1. α-AlF3(01-12) at its sixfold site, reaction Al(PMe3)* + 3 F* → Al vacancy + AlF3(PMe3)(g) at a top Al atom (originally bonded to 6 F), 1.92 nm² cell: rev-vdW-DF2//r²SCAN+rVV10 (remark: not checked against measurements; a state may be metastable) energy cost of releasing the etch product from the surface into the gas phase 4.93 eV
2. reaction Pt(CH3)2(cod)(g) + 2 HCHO(g) → Pt(s) + 5 C2H2(g) + 2 CO(g) + 6 H2(g), cod: 1,5-cyclooctadiene: RPBE//rev-vdW-DF2 (remark: this method missed its lab check, putting depositions too far uphill) E_elec(products) − E_elec(reactants) 12.13 eV, reaction Gibbs energy at 200 °C with all gaseous species at partial pressures of 1 bar 3.58 eV, reaction Gibbs energy at 300 °C with all gaseous species at partial pressures of 1 bar 2.13 eV, reaction Gibbs energy at 400 °C with all gaseous species at partial pressures of 1 bar 0.66 eV
3. reaction Ti(C6H6)2(g) + SiH3N(CH3)2(g) → TiSi(s) + 2 C6H6(g) + CH3NCH2(g) + 2 H2(g): rev-vdW-DF2 (remark: this method missed its lab check, putting depositions too far uphill) E_elec(products) − E_elec(reactants) -0.15 eV, reaction Gibbs energy at 200 °C with all gaseous species at partial pressures of 1 bar -2.14 eV, reaction Gibbs energy at 300 °C with all gaseous species at partial pressures of 1 bar -2.51 eV, reaction Gibbs energy at 400 °C with all gaseous species at partial pressures of 1 bar -2.88 eV
4. AlN(10-10) with one NH2 on each surface Al atom and one H on each surface N atom, surface N atom (bonded to 2 H and Al, and to Al of the adsorbate; donating 2 H bonds to N; 0.1 Å above the adsorbate-free surface's top heavy atom) beside intact adsorbed AlMe3, surface coverage 1.08 nm⁻²: PBEsol ΔSCF on r²SCAN+rVV10 geometries (remark: its lab check passed, but had no case like this) N 1s core-level binding energy (CLBE, from the surface's pre-adsorption vacuum level, aligned to one measured peak) 402.70 eV, nitrogen 1s core-electron binding energy shift (ΔCEBE) from the same level in the substrate 1.76 eV
5. BCl(NC4H8)⁺ formation from gas-phase BCl2(NC4H8) (e⁻ + BCl2(NC4H8) → BCl(NC4H8)⁺ + Cl + 2e⁻), ligand: pyrrolidino: ωB97M-V//ωB97X-D3(BJ) (remark: not checked against measurements) thermochemical onset at 0 K 11.39 eV
6. gas-phase dissociation Fe(dmbd)(CO)3 → Fe(CO)3 + dmbd, dmbd: 2,3-dimethylbutadiene: PBE0-D3(BJ)//ωB97X-D3(BJ) (remark: not checked against measurements; the double hybrid and the other functionals disagree) bond strength (BDE, 0 K) 2.39 eV
7. amorphous InGaO_x (In/Ga = 3/1), O atom (bonded to 3 In; to 4 In without the defect; 3.42 Å from the defect) at interstitial H (charge +1; as a hydroxyl; nearest metals In at 2.4 Å, In at 2.6 Å, Ga at 2.8 Å, In at 2.8 Å and In at 3.0 Å): LAK on r²SCAN geometries (remark: such values missed their lab check; a learned potential made the glass; includes a lasting rearrangement of the glass) ¹⁷O C_Q 4.25 MHz
8. the reaction Al(CH3CH(CH2)CH3)3Cl* → Al(CH3CH(CH2)CH3)2Cl* + CH3CH(CH2)CH3* on Al/Cu-terminated θ-CuAl2(101): r²SCAN+rVV10//rev-vdW-DF2 (remark: this method puts whole depositions too far uphill) reaction energy with each species adsorbed separately -1.05 eV